Calculated properties

Task: estimate the PET-OMat-S (machine-learned potential) result for cubic AgLi3 (Fm-3m, no. 225).
Answer: lowest optical phonon at the zone centre (negative if imaginary) 162.4 cm⁻¹

Q: What does MACE-MPA-0 (machine-learned potential) give for orthorhombic Zr2Mg3O7 (Cmc2_1, no. 36)?
A: The lowest optical phonon at the zone centre (negative if imaginary) is -94.11 cm⁻¹.

Q: What does DFT (PBE) give for cubic Si3As4 (I-43d, no. 220)?
A: The lowest optical phonon at the zone centre (negative if imaginary) is 60.17 cm⁻¹.

Task: estimate the DFT-LDA result for a freestanding sheet of GeS (germanium monosulfide).
Answer: lowest optical phonon at the zone centre (negative if imaginary) 76.79 cm⁻¹

Task: estimate the SevenNet-l3i5 (machine-learned potential) result for trigonal Al3P2As (P3m1, no. 156).
Answer: lowest optical phonon at the zone centre (negative if imaginary) 79.17 cm⁻¹

Task: estimate the MACE-MPA-0+D3(BJ) (machine-learned potential) result for rhombohedral BaGeO3 (barium germanate) (R32, no. 155).
Answer: lowest optical phonon at the zone centre (negative if imaginary) -166.2 cm⁻¹

Task: estimate the DFT-LDA result for a freestanding sheet of SnSe2 (tin diselenide).
Answer: lowest optical phonon at the zone centre (negative if imaginary) 111.5 cm⁻¹

Q: What does DFT-LDA give for tetragonal PbCdSe2 (P4/mmm, no. 123)?
A: The lowest optical phonon at the zone centre (negative if imaginary) is 36.05 cm⁻¹.

Q: What does DFT (PBEsol) give for L10 NiFe (P4/mmm)?
A: The lowest optical phonon at the zone centre (negative if imaginary) is 213.4 cm⁻¹.

Task: estimate the PET-OMAD-S (machine-learned potential) result for tetragonal ZrZnCu2S4 (I-42m, no. 121).
Answer: lowest optical phonon at the zone centre (negative if imaginary) 75.88 cm⁻¹

Task: estimate the DFT (PBE) result for BAlSb2 (P-4m2) (+1.2% uniaxial strain along [110]).
Answer: lowest optical phonon at the zone centre (negative if imaginary) 73.58 cm⁻¹

Q: What does GFN1-xTB (tight binding) give for Sn6O (P-31c)?
A: The lowest optical phonon at the zone centre (negative if imaginary) is 74.83 cm⁻¹.

Q: What does SevenNet-0+D3(BJ) (machine-learned potential) give for rhombohedral ordered InSbSe0.5Te2.5 (R3m, no. 160)?
A: The lowest optical phonon at the zone centre (negative if imaginary) is 11.90 cm⁻¹.

Task: estimate the PET-OMat-S (machine-learned potential) result for rhombohedral ordered Cd0.2Mg0.8S0.8Te0.2 (R3m, no. 160).
Answer: lowest optical phonon at the zone centre (negative if imaginary) 30.12 cm⁻¹

Task: estimate the EAM (force field) result for Ti2CoCu (P4/mmm).
Answer: lowest optical phonon at the zone centre (negative if imaginary) 38.46 cm⁻¹

Q: What does r2SCAN+rVV10 give for hexagonal graphite (carbon)?
A: The lowest optical phonon at the zone centre (negative if imaginary) is 48.44 cm⁻¹.

Task: estimate the CHGNet 0.3.0 (machine-learned potential) result for orthorhombic GeSi5 (Imm2, no. 44) (+2% uniaxial deformation along [001]).
Answer: lowest optical phonon at the zone centre (negative if imaginary) 107.3 cm⁻¹

Q: What does DFT (PBE) give for tetragonal Sc2PBr (P4/mmm, no. 123) (pressure: 8 GPa)?
A: The lowest optical phonon at the zone centre (negative if imaginary) is 92.92 cm⁻¹.

Task: estimate the Tersoff (force field) result for trigonal ordered Ge0.75Si0.25 (P3m1, no. 156) (-0.5% uniaxial deformation along [0001]).
Answer: lowest optical phonon at the zone centre (negative if imaginary) 118.8 cm⁻¹

Task: estimate the PET-MAD-S 1.6 (machine-learned potential) result for a sheet of GaS (+0.5% uniaxial strain in its plane, at right angles to a shortest lattice vector).
Answer: lowest optical phonon at the zone centre (negative if imaginary) 69.17 cm⁻¹

Task: estimate the r2SCAN meta-GGA result for hexagonal MnB2 (manganese diboride) (P6/mmm, no. 191) (in the TiB2 lattice) (remark: doubtful).
Answer: lowest optical phonon at the zone centre (negative if imaginary) 300.1 cm⁻¹

Task: estimate the PET-OMat-S (machine-learned potential) result for hexagonal Bi3GaSc2 (P-6m2, no. 187).
Answer: lowest optical phonon at the zone centre (negative if imaginary) 52.76 cm⁻¹

Task: estimate the EAM (force field) result for hcp copper (P6_3/mmc, no. 194) (+2% (0001) biaxial strain, out-of-plane dimension fixed).
Answer: lowest optical phonon at the zone centre (negative if imaginary) 110.3 cm⁻¹

Task: estimate the DFT (PBE) result for rhombohedral CsO3Br (R3m, no. 160).
Answer: lowest optical phonon at the zone centre (negative if imaginary) 56.11 cm⁻¹